First-principles data

## Nb3C2 (P4/mbm, no. 127)
DFT (r2SCAN) results
C33: 445.8 GPa
C44: 129.8 GPa
Poisson's ratio (Voigt–Reuss–Hill average): 0.273
v_L (polycrystal): 7.434 km/s
transverse wave speed c_T in a polycrystalline solid: 4.156 km/s
elastic-constant Debye temperature T_D: 599.6 K

## AlBP2 (R3m, no. 160)
PET-OMAD-S (machine-learned potential) results
average volume per atom: 16 Å³/atom

## BaCaZnCd (F-43m, no. 216)
DFT-PBEsol results
density of states within about 0.2 eV of the Fermi energy: 0.774 states/eV per atom
mean Fermi speed: 4.036 10⁵ m/s
Voigt–Reuss–Hill shear modulus: 14.41 GPa
E_VRH: 37.10 GPa
C11: 44.04 GPa
C12: 21.55 GPa

## Rh2PtCu2Al3 (Cmm2)
DFT-PBEsol results
theoretical density: 9.479 g/cm³
average nearest-neighbor distance ⟨d_NN⟩: 2.532 Å
cell length a: 5.476 Å
unit-cell parameter b: 7.145 Å
c lattice constant: 5.452 Å
mean Rh-site bond distance (CN = 12): 2.670 Å

## Cu3Au-type CrPt3, biaxial ε_∥ = +1.5%, (001) plane
PET-OMat-S (machine-learned potential) results
wavenumber of the lowest-lying optical phonon at the Brillouin zone centre (negative if imaginary): 104.4 cm^-1

## AlIn3NP3 (Cm, no. 8), [100], [010] shear strain component = +3.6%
optPBE-vdW results
E(ε) − E(0): 2.527 meV atom⁻¹
shear stress: 1.019 GPa

## hcp lutetium, biaxial ε_∥ = +2%, (11-20) plane
DFT (r2SCAN) results
remark: without LO-TO splitting
highest phonon wavenumber at q = 0 (without LO–TO splitting): 119 cm^-1

## Pb2CdS2Se (P3m1, no. 156)
DFT (r2SCAN) results
remark: doubtful
average electron effective mass: 0.26 m_0

## Ag2ZnPbTe4 (I-42m, no. 121), 2 GPa
DFT-PBEsol results
calculated bandgap energy: 0.0 eV

## K2HgSiSe4 (I-42m), -2.4% uniaxial strain along [001]
DFT-PBEsol results
wavenumber of the lowest-lying optical phonon at the Brillouin zone centre (negative if imaginary): 34.66 cm^-1
average ε_∞: 6.040
n_∞ (orientational average): 2.458
Δn (n_e − n_o): 0.463

## H4GeNCl3 (R3, no. 146), 2 GPa
DFT (LDA) results
remark: without LO-TO splitting
highest phonon wavenumber at q = 0 (without LO–TO splitting): 3240 cm^-1

## Ba2ZrPtO6 (Fm-3m, no. 225)
hybrid DFT (HSE06) results
calculated bandgap energy: 3.3 eV

## HfV3Ga2C2 (P3m1, no. 156)
DFT (r2SCAN) results
heat of formation: -0.6 eV per atom

## Ca2Zn3Se5 (R3m, no. 160)
DFT (LDA) results
heat of formation: -1.0 eV per atom

## YVOSe2 (C2/m)
AM05+U results
magnetization M: 0.4 μB per atom

## In4SnS3 (I4/mmm), on the lattice of In4GeS3
DFT (r2SCAN) results
wavenumber of the lowest-lying optical phonon at the Brillouin zone centre (negative if imaginary): 38.03 cm^-1

## Ga4AlP2As3 (R3m, no. 160)
optB86b-vdW results
remark: doubtful: it includes the strain energy of another functional's geometry
heat of formation: -0.4 eV per atom

## InGa2AlP4 (I-4, no. 82)
DFT-PBEsol results
heat of formation: -0.4 eV per atom

## LiClF6 (R-3, no. 148)
DFT-PBEsol results
remark: without LO-TO splitting
highest phonon wavenumber at q = 0 (without LO–TO splitting): 663 cm^-1

## SrPdSb (P-6m2)
DFT-PBEsol results
remark: without LO-TO splitting
highest phonon wavenumber at q = 0 (without LO–TO splitting): 197 cm^-1

## Li2ZnBr3Cl (Cm, no. 8)
SG4 results
B_0: 13 GPa

## K5AuBr4 (C2/m, no. 12)
DFT-PBEsol results
heat of formation: -1.5 eV per atom

## AgInSO5 (C2/c, no. 15)
DFT-PBEsol results
average volume per atom: 13 Å³/atom

## RuCuGaAl (F-43m, no. 216)
DFT-PBEsol results
B_0: 177 GPa